Simulation summary

When ZnCu₂Pt₆ (space group No. 69) (on the lattice of Au6Cu2Zn) is calculated with r2SCAN+rVV10, the DOS within ~0.2 eV of E_F is 0.970 states/eV per atom. We ran rev-vdW-DF2 on V₂PdTe₆ (space group No. 12) and found that its DOS within ~0.2 eV of E_F is 0.696 states/eV per atom. When CoHf₆Se₂ (space group No. 189) (+2.4% uniaxial strain along [1-100], other dimensions held) is calculated with rVV10, the DOS within ~0.2 eV of E_F is 0.585 states/eV per atom, the elastic strain energy is 6.501 meV per atom and the stress along the uniaxial loading direction (positive for tension) is 4.352 GPa. We ran mBEEF on WRu3CoSi5 (space group P4mm) (-2.4% biaxial strain in the (001) plane) and found that its DOS within ~0.2 eV of E_F is 0.439 states/eV per atom. When Sn4SiGe3 (space group R3m) (-1.5% uniaxial strain along [0001]) is calculated with DFT-PBEsol, the DOS within ~0.2 eV of E_F is 0.126 states/eV per atom, the elastic strain energy is 1.798 meV per atom and the stress along the uniaxial loading direction (positive for tension) is -1.278 GPa. When Al₃Co₂ (space group No. 164) (+2% biaxial strain in the (11-20) plane, other dimensions held) is calculated with WC, the DOS within ~0.2 eV of E_F is 0.819 states/eV per atom. When MoRh3Al2 (space group P4/mmm) is calculated with DFT-PBEsol (remark: doubtful: the average over energy may be far from the value at the Fermi level itself, and can even change the other way), the DOS within ~0.2 eV of E_F is 0.385 states/eV per atom. We ran TM on In₂AlN₂P (space group No. 156) (+2.25% shear strain between [11-20] and [1-100]) and found that its DOS within ~0.2 eV of E_F is 0.107 states/eV per atom. We ran r2SCAN+rVV10 on Cd₂SeTe (space group No. 129) and found that its DOS within ~0.2 eV of E_F is 0.215 states/eV per atom. We ran DFT (LDA) on CuTiNS (space group R-3m) (at 8 GPa) and found that its DOS within ~0.2 eV of E_F is 0.125 states/eV per atom. When tetragonal dimolybdenum boride is calculated with mBEEF, the DOS within ~0.2 eV of E_F is 0.651 states/eV per atom. When Ru₄WV₅ (space group No. 123) is calculated with r2SCAN+SOC, the DOS within ~0.2 eV of E_F is 1.159 states/eV per atom.